Simulation summary

a free-standing (011) film of 8 cation layers cut from monoclinic (P21/c) ZrO2, 2×1 cell, bare
functional: r2SCAN+rVV10
remark: not checked against measurements
mean nearest-neighbor cation–anion distance in cation layer 1 from the surface (two-face average): 2.078 Å
mean nearest-neighbor cation–anion distance in cation layer 2 from the surface (two-face average): 2.138 Å
mean nearest-neighbor cation–anion distance in cation layer 3 from the surface (two-face average): 2.141 Å
mean nearest-neighbor cation–anion distance in cation layer 4 from the surface (two-face average): 2.145 Å

free-standing (1̄01) slab of monoclinic (P21/c) Hf₀.₅Zr₀.₅O₂ with 8 cation layers, layered Hf/Zr ordering, 1 adsorbed H₂O per face, 35 Å² surface cell
functional: r2SCAN+rVV10
remark: not checked against measurements
mean nearest-neighbor cation–anion distance in cation layer 1 from the surface (two-face average): 2.094 Å
mean nearest-neighbor cation–anion distance in cation layer 2 from the surface (two-face average): 2.134 Å
mean nearest-neighbor cation–anion distance in cation layer 3 from the surface (two-face average): 2.135 Å
mean nearest-neighbor cation–anion distance in cation layer 4 from the surface (two-face average): 2.134 Å

free-standing (100) slab of antipolar orthorhombic (Pbca) HfO₂ with 8 cation layers, Miller indices referred to a 10.0 × 5.2 × 5.0 Å cell, clean surface
functional: r2SCAN+rVV10
remark: not checked against measurements
mean nearest-neighbor cation–anion distance in cation layer 1 from the surface (two-face average): 2.075 Å
mean nearest-neighbor cation–anion distance in cation layer 2 from the surface (two-face average): 2.128 Å
mean nearest-neighbor cation–anion distance in cation layer 3 from the surface (two-face average): 2.135 Å
mean nearest-neighbor cation–anion distance in cation layer 4 from the surface (two-face average): 2.133 Å